* a shorted capacitor of tetragonal (P42/nmc) ZrO2 (100) between Ni(001) electrodes, 8 cation planes thick, clamped to the polar phase's lattice, pseudocubic indices, fourfold axis in the plane along the polar phase's long axis, fcc Ni strained to fit the film, abrupt single-domain model, at the wider of its two interfaces: r2SCAN+rVV10 (remark: not checked against measurements) interlayer spacing between the last cation layer of the film and the first electrode layer 2.59 Å, Δz_buckling (first electrode layer) 0.26 Å, Bader charge per unit area of the electrode half nearer the interface 1.01 e/nm², mean magnetic moment in the electrode's first plane 0.73 μB, average Bader charge per O atom in the film's outermost O layer -1.25 e, max. height of film O above the film's terminating cation layer 1.08 Å